1. reaction of Ta(CH₃O)₂F₃ with CH₃OH to form Ta(CH₃O)₃F₂ and HF in the gas phase: collision-limit rate theory on PBE0-D3(BJ)//ωB97X-D3(BJ) (remark: the same calculation in ωB97M-V missed its lab check on rates; no saddle was found, and the real rate may be far lower) log10 of an upper bound on the high-pressure-limit rate coefficient in cm³ molecule⁻¹ s⁻¹ at 100 °C -13.9, log10 of an upper bound on the high-pressure-limit rate coefficient in cm³ molecule⁻¹ s⁻¹ at 200 °C -13.2, log10 of an upper bound on the high-pressure-limit rate coefficient in cm³ molecule⁻¹ s⁻¹ at 300 °C -12.7, log10 of an upper bound on the high-pressure-limit rate coefficient in cm³ molecule⁻¹ s⁻¹ at 400 °C -12.3
2. Mo₃Al (Pm3̄n), Au diffusion by exchange with a vacancy, substitutional on the Mo site, paired with V_Mo: DFT (r2SCAN) (remark: this method missed its lab check; an upper bound) Ea for diffusion at constant cv 2.27 eV
3. Sc_Se in free-standing monolayer 2H-WSe₂: r2SCAN+rVV10 (remark: a lower bound, as the guest's own compounds aren't counted; not checked against measurements) E_f(q = 0), W-rich, μ_Sc = μ(hcp Sc) 1.36 eV, E_f(q = 0), Se-rich, μ_Sc = μ(hcp Sc) 2.17 eV
4. Nb_Al substitution in the TiN(001)/amorphous Al₂O₃/TiN(001) sandwich containing 5.2 extra O per nm², 2.2 Å from the outermost atomic plane of the electrode at interface 1, coordinated by 1 N and 5 O, 8.6×10¹³ cm⁻²: DFT (r2SCAN) (remark: one site in one model) number of electrons transferred from the defect to the electrode (Bader) 0.66, Nb–O bond length, the shortest bond of the Nb atom 1.910 Å, Bader effective charge of the Nb atom (negative = electrons gained) 2.78 e